Cs4 Cu1 K1 O2 Se1 [No. 123]; r2SCAN meta-GGA; electron effective mass: 0.51 electron masses
Nb2SbO7F [Cmmm], +3% biaxial strain in the (001) plane; r2SCAN meta-GGA; electron effective mass: 0.31 electron masses
Hf2 Mo2 O10 Ti1 [No. 160]; r2SCAN meta-GGA; electron effective mass: 3.68 electron masses
Mg2 Se2 Te1 Zn1 [No. 36]; DFT (PBEsol); electron effective mass: 0.15 electron masses
AgAlSiS4 [C2]; rSCAN (remark: doubtful); electron effective mass: 0.40 electron masses
In2Ga3Al2P7 [R3m], -0.75% uniaxial strain along [1-100]; r2SCAN meta-GGA; electron effective mass: 0.38 electron masses
Cu2 Hf1 Mn1 S4 [No. 121], -1% biaxial strain in the (010) plane; r2SCAN meta-GGA; electron effective mass: 0.93 electron masses
pyrite-type PtN₂, -1.5% biaxial strain in the (111) plane, other dimensions held; r2SCAN meta-GGA; electron effective mass: 0.65 electron masses
C3H5N9 [P-1], +2% biaxial strain in the (001) plane, other dimensions held; rVV10; electron effective mass: 2.63 electron masses
Ag1 I4 Li2 Na1 [No. 39]; DFT (PBEsol); electron effective mass: 0.32 electron masses
Ba2 Hg1 O4 Zn1 [No. 10]; SCAN+rVV10; electron effective mass: 0.65 electron masses
Cl6 Cs1 Ir1 Mg1 [No. 149]; DFT (PBEsol) (remark: doubtful); electron effective mass: 4.08 electron masses
C6H14S5 [C2], at 3 GPa; HSE06+D3; electron effective mass: 1.00 electron masses
delafossite ScCuO₂ [No. 166], +4.5% biaxial strain in the (0001) plane; DFT (PBEsol); electron effective mass: 0.70 electron masses
Cd4 Hg1 S1 Te4 [No. 160]; r2SCAN meta-GGA; electron effective mass: 0.05 electron masses
Ag2 Ca1 S2 [No. 141]; DFT (PBEsol); electron effective mass: 0.19 electron masses
InSiS3 [P-31m]; r²SCAN+D3(BJ); electron effective mass: 0.23 electron masses
C₁₂H₂₄N₂Se₂ [No. 2]; PBEsol+D3(BJ); electron effective mass: 3.27 electron masses
C₈H₆Cl₂N₂ [No. 29]; DFT-LDA; electron effective mass: 2.18 electron masses
Cu1 Na5 O2 Te1 [No. 123], +1.2% shear strain between [100] and [001]; HSE06 hybrid DFT; electron effective mass: 0.53 electron masses
Cd1 K2 Si1 Te4 [No. 42], +2.25% biaxial strain in the (010) plane; HSE06 hybrid DFT (remark: doubtful: the k-points may have missed a band edge, or a crossing of bands); electron effective mass: 0.67 electron masses
bromellite (BeO); HSE06 hybrid DFT; electron effective mass: 0.58 electron masses
C₄H₈N₂S₂ [No. 15], at 6 GPa; HSE06+D3; electron effective mass: 1.56 electron masses
As2 Ba3 P1 [No. 189]; r2SCAN meta-GGA; electron effective mass: 0.28 electron masses